First-principles data

GGA-PBE run on ordered Mg₀.₅Zn₀.₅O(100) (No. 40), 4.9 Å thick layer finished: calculated band-gap energy = 1.82 eV; vs measured: Mg0.5Zn0.5O (alloy): band gap 4.5 eV (film, metastable solid solution)
GGA-PBE run on ordered Hf₀.₈Ti₀.₂C(100) (No. 12), 13.9 Å thick layer finished: calculated band-gap energy = 0.00 eV
MACE-MPA-0 (machine-learned potential) run on Sn2GeSi (R3m) finished: Hill shear modulus = 23.46 GPa, aggregate Young's modulus Y (VRH) = 62.48 GPa, elastic stiffness constant C11 = 97.00 GPa, elastic stiffness constant C12 = 46.80 GPa, elastic stiffness constant C13 = 42.28 GPa, elastic stiffness constant C33 = 101.0 GPa
PW91 run on CsKMg₂F₆ (No. 225) (remark: doubtful: it includes the strain energy of another functional's geometry) finished: ΔE_mix vs. Pm-3m KMgF₃ and Pm-3m CsMgF₃ = 13.30 meV/atom
MS2 run on Ga₅N₂Sb₂As (No. 5) (remark: doubtful) finished: density of electronic states g(E) within roughly 0.4 eV on either side of the Fermi level = 0.015 states/eV per atom
r2SCAN+D4 run on B₂NP, thin (11-20)-oriented layer, slab thickness of about 7 Å, indexed in the ordered cell, P atoms nearest the surface replaced with Sb finished: conduction band minimum below the vacuum level = 3.92 eV
SevenNet-l3i5 (machine-learned potential) run on ScInGeSiO₇ (No. 1) finished: polycrystalline shear wave velocity = 3.480 km s⁻¹, Debye temperature (elastic) = 498.7 K
PBE+D3 run on MgSnBr6, sheet finished: conduction band minimum below the vacuum level = 5.26 eV
GGA-PBEsol run on vacancy-ordered double perovskite Rb₂SnBr₆(111), 6.1 Å thick layer finished: γ_surf = 0.06 J m-2
r²SCAN run on LiGaO2 (Pna21), (100) surface, 8.1 Å film finished: conduction band minimum below the vacuum level = 3.47 eV
WC run on Lu₂O₃, thin (0001)-oriented layer, thickness ≈ 12 Å, Se substituted for the outermost O finished: conduction band minimum below the vacuum level = 4.99 eV
GGA-PBEsol run on FeRu (P4/mmm), (110) surface, 7.3 Å film (remark: doubtful) finished: calculated band-gap energy = 0.00 eV
r²SCAN run on Ta2Sn4S10TeSe, sheet finished: E_f = -0.65 eV atom⁻¹
GGA-PBE run on BiSbSe₃ (No. 62) finished: average volume per atom = 30.0 A^3/atom
GGA-PBE run on CsCl-type MnZn finished: density of electronic states g(E) within roughly 0.4 eV on either side of the Fermi level = 0.596 states/eV per atom, largest local magnetic moment (spin contribution) = 3.338 μB; vs measured: Mn0.50Zn0.50 (alloy, β1, CsCl type, Pm-3m): ordered moment 3.4 μB (for Mn, canted, total Mn moment, neutron diffraction)
PBE+D4 run on MgZn4O5 (R3m), neutral O vacancy (site 2 of 5), 30-atom cell, from the pure elements (remark: doubtful: it includes the strain energy of another functional's geometry) finished: ΔEf = 4.29 eV